First-principles data

compound  system  method  remark  result
Ag at the Σ7 (111) twist grain boundary in fcc Cu  one solute atom per 1.16 nm²  RPBE  only its sign in r2SCAN was checked against measurements  Rice-Wang change in the work of separation per solute atom (negative if embrittling) (solute at its most stable site on either fracture surface) -0.37 eV
fcc Ir Σ9 (114)[1-10] symmetrical tilt grain boundary with Th impurity  1.25 nm² per solute atom  RPBE  only its sign in r2SCAN was checked against measurements; the parted cell's thin grains changed as it relaxed  Rice-Wang change in the work of separation per solute atom (negative if embrittling) (solute left where the cleavage finds it) -0.91 eV
interstitial H at the Σ5 (310)[001] symmetric tilt grain boundary in fluorite CoSi2  0.89 nm² per solute atom  RPBE  not checked against measurements; the host has moments that may be an artifact; the fracture surfaces are metastable  Rice-Wang change in the work of separation per solute atom (negative if embrittling) (solute at its most stable site on either fracture surface) -0.57 eV
NiAl (CsCl prototype), Σ5 (310)[001] symmetric tilt GB, W on Ni site  0.78 nm² per solute atom  PBEsol  not checked against measurements  Rice-Wang change in the work of separation per solute atom (negative if embrittling) (solute at its most stable site on either fracture surface) 0.53 eV
Zn solute at the Σ5(210)[001] STGB in fcc Rh  0.81 nm² per solute atom  r2SCAN  only its sign was checked against measurements; the host has moments that may be an artifact  Rice-Wang change in the work of separation per solute atom (negative if embrittling) (solute at its most stable site on either fracture surface) -0.67 eV; change in the work of separation per area (solute at its most stable site on either fracture surface) -0.13 J/m²
As replacing Si at the (111) twin boundary in NiSi with the MnP structure  1.14 nm² per solute atom  PBEsol  not checked against measurements; the cut leaves faces that lie above the crystal's plain ones  Rice-Wang change in the work of separation per solute atom (negative if embrittling) (solute left where the cleavage finds it) -0.65 eV
Zr at the bcc Mo Σ9 (221)[1-10] symmetric tilt GB  0.89 nm² per solute atom  RPBE  only its sign in r2SCAN was checked against measurements  Rice-Wang change in the work of separation per solute atom (negative if embrittling) (solute left where the cleavage finds it) 0.36 eV
F segregated to the coincidence interface between Mo(110) and TiN(001)  0.84 nm² of interface per solute atom, surface cell ratio 12:10, relative rotation 26.2°, residual TiN strain -1.9% / -4.1%  RPBE  the same calculation in r2SCAN missed its lab check; an idealized interface, with no sites tried inside the TiN; the fracture surfaces are metastable  Rice-Wang change in the work of separation per solute atom (negative if embrittling) (solute on the Mo fracture surface) -2.74 eV
Cu segregant at the Ta-terminated Mo(110)/WC-type TaN(0001) coincidence interface  1.05 nm² of interface per solute atom, surface cell ratio 15:14, relative rotation 0.4°, residual TaN strain 1.4% / -0.7%  PBEsol  the same calculation in r2SCAN missed its lab check; an idealized interface, with no sites tried inside the TaN  Rice-Wang change in the work of separation per solute atom (negative if embrittling) (solute on the Mo fracture surface) -0.51 eV
S_Al at the Σ11 (113)[1-10] symmetric tilt boundary in L1_2-ordered Al3Sc  1.11 nm² per solute atom  r2SCAN  not checked against measurements  Rice-Wang change in the work of separation per solute atom (negative if embrittling) (solute at its most stable site on either fracture surface) -1.53 eV; change in the work of separation per area (solute at its most stable site on either fracture surface) -0.22 J/m²; free-surface segregation energy from a substitutional site in bulk Al3Sc (negative if bound) (solute at its most stable site on either fracture surface) -2.54 eV
H at the (21-31) twin boundary in hcp Ru  0.93 nm² per solute atom  r2SCAN  only its sign was checked against measurements; the host has moments that may be an artifact  Rice-Wang change in the work of separation per solute atom (negative if embrittling) (solute left where the cleavage finds it) -0.52 eV; change in the work of separation per area (solute left where the cleavage finds it) -0.09 J/m²
C at the Σ9 (114)[1-10] symmetric tilt grain boundary in bcc W  one solute atom per 0.85 nm²  r2SCAN  only its sign was checked against measurements  Rice-Wang change in the work of separation per solute atom (negative if embrittling) (solute left where the cleavage finds it) 0.31 eV; change in the work of separation per area (solute left where the cleavage finds it) 0.06 J/m²
Ru substituting for Al at the Σ3 (111)[1-10] symmetric tilt grain boundary in CsCl-type IrAl  one solute atom per 0.62 nm²  PBEsol  not checked against measurements; the fracture surfaces are metastable  Rice-Wang change in the work of separation per solute atom (negative if embrittling) (solute at its most stable site on either fracture surface) 0.23 eV
P on the Si site at the (011) twin boundary in C54 TiSi2  one solute atom per 1.13 nm², Miller indices for the setting with short a, intermediate b and long c  r2SCAN  not checked against measurements; the fracture surfaces are metastable  Rice-Wang change in the work of separation per solute atom (negative if embrittling) (solute at its most stable site on either fracture surface) -0.52 eV; change in the work of separation per area (solute at its most stable site on either fracture surface) -0.07 J/m²; free-surface segregation energy from a substitutional site in bulk TiSi2 (negative if bound) (solute at its most stable site on either fracture surface) -0.49 eV
zinc at the coincidence-lattice interface of copper (111) with the nitrogen-terminated (111) face of TiN  0.66 nm² of interface per solute atom, surface cell ratio 4:3, relative rotation 30°, residual TiN strain -2.4% / -2.4%  r2SCAN  this method missed its lab check; an idealized interface, with no sites tried inside the TiN  Rice-Wang change in the work of separation per solute atom (negative if embrittling) (solute on the TiN fracture surface) -0.41 eV; change in the work of separation per area (solute on the TiN fracture surface) -0.10 J/m²
Cu replacing Si at the (211) twin in C11b-structured WSi2  0.85 nm² per solute atom  RPBE  not checked against measurements  Rice-Wang change in the work of separation per solute atom (negative if embrittling) (solute at its most stable site on either fracture surface) 0.45 eV
P at the Rh(111)/3C-SiC(111) coincidence interface with Si-terminated SiC  0.75 nm² of interface per solute atom, surface cell ratio 4:3, relative rotation 30°, residual SiC strain 0.7% / 0.7%  r2SCAN  this method missed its lab check; an idealized interface, with no sites tried inside the SiC; the conductor would break within itself first; includes a transfer of charge that parted faces wouldn't have  Rice-Wang change in the work of separation per solute atom (negative if embrittling) (solute on the SiC fracture surface) -1.00 eV; change in the work of separation per area (solute on the SiC fracture surface) -0.21 J/m²
Zn at the Rh(111)/β-Si3N4(0001) coincidence interface  1.56 nm² of interface per solute atom, surface cell ratio 25:3, relative rotation 30°, residual Si3N4 strain 2% / 2%  PBEsol  the same calculation in r2SCAN missed its lab check; an idealized interface, with no sites tried inside the Si3N4  Rice-Wang change in the work of separation per solute atom (negative if embrittling) (solute on the Rh fracture surface) -0.01 eV
interstitial B at the coincidence interface of RuAl(110) with Ti-terminated TiN(111)  1.64 nm² of interface per solute atom, surface cell ratio 13:21, relative rotation 11.3°, residual TiN strain 1.7% / -1.2%  r2SCAN  this method missed its lab check; an idealized interface, with no sites tried inside the TiN; the conductor would break within itself first  Rice-Wang change in the work of separation per solute atom (negative if embrittling) (solute on the RuAl fracture surface) -0.08 eV; change in the work of separation per area (solute on the RuAl fracture surface) -0.01 J/m²
interfacial H in the Mo(110)/SiO2(0001) coincidence interface (crystalline SiO2, α-quartz structure, O-terminated)  1.19 nm² of interface per solute atom, surface cell ratio 17:6, relative rotation 4.7°, residual SiO2 strain -0.9% / -4.3%  RPBE  the same calculation in r2SCAN missed its lab check; an idealized interface, with no sites tried inside the SiO2; the partner has distorted; the conductor would break within itself first; the fracture surfaces are metastable; the bare oxygen-rich face may have a lower form  Rice-Wang change in the work of separation per solute atom (negative if embrittling) (solute on the Mo fracture surface) -0.47 eV